A C atom (in CH3O3S; bonded to 3 H and S) of the adsorbed product of the step OH* + MeSO3H → O3SMe* + H2O on hydroxylated anatase TiO2(001) surface (4.7 terminal OH/nm²) (surface coverage 0.78 nm⁻²) was studied in r2SCAN ΔSCF on r2SCAN+rVV10 geometries (remark: its lab check passed, but had no case like this; the real surface's full reconstruction is left out; the product may have lower forms), where its core-level C 1s binding energy (from the vacuum level of the adsorbate-free surface, calibrated to one measured line) equals 291.16 eV.